Calculated properties

## trifluorosilane (P63, #173), under an applied pressure of 8 GPa
HSE06+D3 results
remark: doubtful: two programs disagree under rVV10
CBM effective mass: 2.20 m0

## TiAu6Zn intermetallic (P4/mmm, #123)
DFT (LDA) results
mean atomic volume: 16 Å³ per atom

## KAg2PSe4 (I222)
DFT-PBEsol results
remark: without LO-TO splitting
highest-frequency Γ mode without LO–TO splitting: 405 cm⁻¹

## MnFe2Ga3 intermetallic (Cmmm, #65)
DFT-PBEsol results
magnetic moment per atom: 1.0 μ_B/atom

## KAlSeS (P1)
DFT-PBEsol results
formation energy per atom: -1.2 eV/atom

## YbOCl (R-3m), -3% uniaxial strain along [11-20], other dimensions held
MS1 results
remark: 4f levels left out
calculated energy band gap: 5.1 eV

## chromium titanium zirconium nitride (CrTi5ZrN7) (R3m, #160)
PET-OMat-S (machine-learned potential) results
bulk modulus K: 258 GPa

## Hf3Ti3S2Se10 (Cm, #8)
SevenNet-l3i5 (machine-learned potential) results
remark: doubtful: it includes the strain energy of another functional's geometry
formation energy per atom: -1.2 eV/atom

## thallium mercury fluoride (TlHgF3) (Pm-3m, #221)
DFT-PBEsol results
CBM effective mass: 0.58 m0

## titanium vanadium aluminum nitride (Ti3VAl2N2) (P3m1, #156)
rSCAN results
density of states within about 0.4 eV of the Fermi energy: 0.489 states/eV per atom

## MgZn4SSe4 (I-4m2)
evGW0@r2SCAN results
calculated energy band gap: 3.0 eV

## cobalt pyrophosphate (P21/c, #14)
MGGAC results
magnetic moment per atom: 0.5 μ_B/atom

## RbKMoCl4Br2 (C2)
DFT-r2SCAN results
shortest Rb–neighbor distance in the first coordination shell: 3.503 Å
maximum first-shell Rb–neighbour separation r_max: 3.749 Å

## GaAlSe3 (Cmc21)
rev-vdW-DF2 results
formation energy per atom: -0.7 eV/atom

## Cd2Zn4S2TeSe3 (Cm, #8), uniaxially strained by +1% along [001]
DFT (LDA) results
calculated energy band gap: 0.6 eV

## Cd4HgZnTe6 (P3m1)
DFT-HSE06 results
remark: doubtful: differences from other cells or methods may come from unequal k-meshes, smearings or other settings
calculated smallest direct gap: 1.221 eV